First-principles data

Task: estimate the HSE06 result for a (0 1 0)-oriented As2 Ni3 Sb2 surface in #14 (6.4 Å thick film).
Answer: average DOS within approximately ±0.2 eV of the Fermi level 0.619 states/eV per atom

Task: estimate the optPBE-vdW result for a (10-10)-oriented hexagonal dichromium nitride surface (16.3 Å thick film).
Answer: average DOS within approximately ±0.2 eV of the Fermi level 0.984 states/eV per atom

Task: estimate the r2SCAN result for the (001) surface of CaZnSn in Pnma (15.9 Å film).
Answer: average DOS within approximately ±0.2 eV of the Fermi level 0.229 states/eV per atom

Task: estimate the WC result for the (100) surface of V5Au in Cmmm (8.7 Å film).
Answer: average DOS within approximately ±0.2 eV of the Fermi level 1.268 states/eV per atom

Task: estimate the PBEsol result for the (311) surface of PtGe2 in Fm-3m (9.0 Å film).
Answer: average DOS within approximately ±0.2 eV of the Fermi level 0.400 states/eV per atom

Task: estimate the HSE06 result for a (10-10)-oriented In1 Sc1 Zr1 surface in #194 (4.3 Å thick film) (remark: doubtful: the cells may differ in a second way, such as a distortion that only some of them made, so their differences needn't come from the stated change).
Answer: average DOS within approximately ±0.2 eV of the Fermi level 1.059 states/eV per atom

Task: estimate the LDA result for Al2 Ca1 Cu2 in #129 (remark: doubtful).
Answer: average DOS within approximately ±0.2 eV of the Fermi level 0.448 states/eV per atom

Task: estimate the HSE06 result for a (1 1 0)-oriented Au5 La1 Y4 surface in #123 (5.0 Å thick film).
Answer: average DOS within approximately ±0.2 eV of the Fermi level 0.748 states/eV per atom

Q: What does LDA give for a film, in (010) orientation, of Ag3 Pt1 (≈8-Å-thick layer, film plane {110} in the underlying cubic frame, outermost Ag exchanged for Cu)?
A: The average DOS within approximately ±0.2 eV of the Fermi level is 0.427 states/eV per atom.

Task: estimate the r2SCAN result for Al3 Co2 Pt1 in #123.
Answer: average DOS within approximately ±0.2 eV of the Fermi level 0.284 states/eV per atom

Task: estimate the HSE06 result for a (1 1 0)-oriented Ag1 Ru1 Sc1 Y1 surface in #99 (11.7 Å thick film).
Answer: average DOS within approximately ±0.2 eV of the Fermi level 0.552 states/eV per atom

Q: What does r2SCAN+SOC give for the (100) surface of Ba3Pd4Zn4 in I-43m (7.9 Å film)?
A: The average DOS within approximately ±0.2 eV of the Fermi level is 0.475 states/eV per atom.

Q: What does r2SCAN give for a (1 1 0)-oriented Ag1 La2 Sr1 surface in #99 (10.6 Å thick film)?
A: The average DOS within approximately ±0.2 eV of the Fermi level is 1.107 states/eV per atom.

Task: estimate the r2SCAN result for the (100) surface of RhPt2B in Pmmn (8.3 Å film) (remark: doubtful: the cells may differ in a second way, such as a distortion that only some of them made, so their differences needn't come from the stated change).
Answer: average DOS within approximately ±0.2 eV of the Fermi level 0.751 states/eV per atom

Task: estimate the PBEsol result for a (10-11)-oriented Ba2 Sr7 surface in #164 (10.5 Å thick film).
Answer: average DOS within approximately ±0.2 eV of the Fermi level 1.458 states/eV per atom

Q: What does PBEsol give for Pt3 Sn4 in #12?
A: The average DOS within approximately ±0.2 eV of the Fermi level is 0.322 states/eV per atom, the Hill shear modulus is 38.49 GPa, the Hill Young's modulus EH is 104.2 GPa, the VRH Poisson's ratio is 0.354, the isotropic aggregate VP is 3.728 km/s and the polycrystalline transverse sound velocity is 1.772 km/s.